Calculated properties

Formula; Symmetry; Case; lab value; Method; Result
Ba3Sc4O9; R-3; -3% biaxial strain in the (0001) plane; -; r2SCAN; calculated minimum direct band gap 4.138 eV
CdZn3Se3Te; Imm2; -; -; GW (G₀W₀@r²SCAN); calculated minimum direct band gap 1.637 eV
Cs3ClBr2; P-3m1; -; -; SOGGA11-X; calculated minimum direct band gap 6.715 eV
GeMg₃O₈Sn₄; Pm, no. 6; -; -; r²SCAN0; calculated minimum direct band gap 2.322 eV
Ba₂CaSb₂; P3̄m1, no. 164; -; -; HSE06; "calculated minimum direct band gap 0.991 eV; hole effective mass (harmonic mean over directions) 0.316 m_0"
ordered PbCd₃Se₃.₅S₀.₅; Cm, no. 8; -; -; r²SCANh; calculated minimum direct band gap 1.510 eV
C₆H₆N₂O₂Te; P1̄, no. 2; under biaxial strain of +2% in the (001) plane; -; HSE06+D3(BJ); "calculated minimum direct band gap 3.092 eV; hole effective mass (harmonic mean over directions) 2.182 m_0"
ordered BaAg₂SnSe₀.₅S₂.₅Te; P1, no. 1; -; -; M06-SX; calculated minimum direct band gap 1.486 eV
HfPtS4; C2/m; -; -; HSE06+D3(BJ); calculated minimum direct band gap 1.823 eV
CaO₄Sb₂; I4/mmm, no. 139; using the CaIn₂O₄ cell parameters; -; r2SCAN; calculated minimum direct band gap 1.967 eV
teepleite (BClH₄Na₂O₄); -; -; -; AM05; calculated minimum direct band gap 4.844 eV
C₂H₃P; Cmc2₁, no. 36; at p = 4.5 GPa; -; HSE06+D3; calculated minimum direct band gap 3.754 eV
HgAl2O4; P-42m; -; -; B3PW91; calculated minimum direct band gap 3.394 eV
BaPdO3; P63mc; on the lattice of CaPdO3; -; r2SCAN; calculated minimum direct band gap 2.082 eV
MgHg3S2Se2; R3m; -2% biaxial strain in the (0001) plane; -; HSE06; calculated minimum direct band gap 0.512 eV
AgHgRbSe₂; I4̄m2, no. 119; -; -; SCAN0; calculated minimum direct band gap 1.642 eV
SiC; P63/mmc; -; SiC (cubic, F-43m): smallest direct gap 6.0 eV (300 K); HSEsol; calculated minimum direct band gap 1.798 eV
ordered AlI₀.₅Br₀.₅; C2/m, no. 12; using the Ga₂IBr cell parameters; -; HSE06+D3(BJ); calculated minimum direct band gap 1.382 eV
ZnSiCl6; R-3; -; -; HSE06; calculated minimum direct band gap 3.718 eV
rhombohedral perovskite AlBiO₃; -; -2.4% [112̄0] uniaxial strain; -; HSE06; "calculated minimum direct band gap 4.025 eV; hole effective mass (harmonic mean over directions) 1.400 m_0; strain energy 4.182 meV per atom; stress along the uniaxial loading direction (positive for tension) -4.906 GPa"
ordered In₀.₈Al₀.₂P₀.₄Sb₀.₆; C2, no. 5; [001]–[010] shear strain: +3.6%; -; HSE06; "calculated minimum direct band gap 0.885 eV; hole effective mass (harmonic mean over directions) 0.139 m_0"
Al₄As₅In₂Sb; P3m1, no. 156; -; -; PBEsol; calculated minimum direct band gap 0.421 eV
CdN₃SbZn; Cm, no. 8; -; -; HSE06; "calculated minimum direct band gap 1.043 eV; 50th-percentile optical transition energy 5.988 eV"
C12H16CdN2O8; C2/m; at 3 GPa; -; HSE06+D3(BJ); calculated minimum direct band gap 4.729 eV